Simulation summary

* uncovered (111) face of In2O3 in its bixbyite form, I atom (bonded to 2 In of the surface) of reacted SiH2I2 (split into H2ISi (on O) and I (on In)), adsorbate coverage of 0.56 per nm²: r2SCAN ΔSCF on r2SCAN+rVV10 geometries (remark: its lab check passed, but had no case like this; other products may be lower) core-level I 3d5/2 binding energy (from the vacuum level of the adsorbate-free surface, calibrated to one measured line) 624.54 eV
* HfZrO4 [Pc], W on Hf's site next to interstitial O, polar orthorhombic phase, Hf and Zr in alternate (001) planes, charge +1, spin 1/2, about C1 symmetry, nucleus: O with 1 W at 2.04 Å, 2 Zr at 2.15 to 2.34 Å and 1 Hf at 2.49 Å, 2.57 Å from the atom with the most spin: PBEsol on HSE06 geometries (remark: this charge is never the stable one) isotropic ¹⁷O hyperfine coupling a -3.34 MHz, axial ¹⁷O hyperfine coupling b (A∥ = a + 2b) -3.36 MHz, quadrupole coupling eQVzz/h of ¹⁷O -2.53 MHz, net spin on the atom (in its Voronoi cell) 0.017 electrons
* crystalline AlP (F-43m) containing 6.25 Cd_Al impurities per hundred Al sites (1.5×10²¹ cm⁻³), periodic dopants in charge state q = 0, undoped lattice parameters from r2SCAN, w/o SOC: TASK on r2SCAN geometries (remark: not checked against measurements) shift of the valence band edge on doping (aligned at the host's cores) 0.240 eV, spectral weight kept by the valence band edge 77 %, share of the valence band edge on Cd 7.5 %, shift of the conduction band edge on doping (aligned at the host's cores) 0.121 eV, spectral weight kept by the conduction band edge 96 %, share of the conduction band edge on Cd 3.3 %
* gaseous Hf(CF3)(NMe2)3, name: tris(dimethylamido)(trifluoromethyl)hafnium: PBE0-D3(BJ)//ωB97X-D3(BJ) (remark: not checked against measurements; the ion is at best metastable) anion vertical detachment energy 1.08 eV
* interstitial-type O defect near the interface of an orthorhombic Hf0.5Zr0.5O2(100) layer on non-crystalline SiO2, 0.4 Å into the orthorhombic Hf0.5Zr0.5O2 from interface 1, bonded to 1 Hf + 2 O at charge +2, bonded to 1 Hf + 1 Si + 1 Zr at charge -2: r2SCAN (remark: one site in one model; the defect moves or rebonds away from this site; the same calculation in HSE06 missed its lab check) effective correlation energy U (charge -1) -0.82 eV
* the reaction RuOF4* → RuF4* + O* on Ru(0001) precovered with 4.9 C2H5 per nm², 1.02 nm² cell: RPBE//rev-vdW-DF2 (remark: the layer has a lower arrangement that the search missed; the saddle has no imaginary mode on a rigid slab; the search may have missed a lower arrangement of the layer) activation barrier from the adsorbed reactant 0.21 eV, energy of the transition state less that on the clean surface, both relative to the gas 0.78 eV
* aqueous conversion of [Hg(C6H5N3)(H2O)5]²⁺ (distorted octahedral, singlet, ligand bound by 1 ring N, protonated at ring N) to [Hg(C6H5N3)(H2O)4]²⁺ (square pyramidal, singlet, ligand bound by 1 ring N, protonated at ring N), balanced by liquid water; ligand, in any protonation state: benzotriazole: r2SCAN-D4/SMD//B3LYP-D4 with no outer waters (remark: not checked against measurements) standard Gibbs energy change at 25 °C 0.6 kJ/mol
* Ca-site co-substituted CaTiO3 perovskite (1 La + 1 Li, 8-f.u. cell), unstressed, most stable arrangement identified, Pm space group, pseudo-cubic notation with a ≤ b ≤ c: LDA (remark: the same calculation in PBEsol on the r2SCAN+rVV10 structure missed its lab check) optical permittivity along a 6.24, optical permittivity along b 6.26, optical permittivity along c 6.06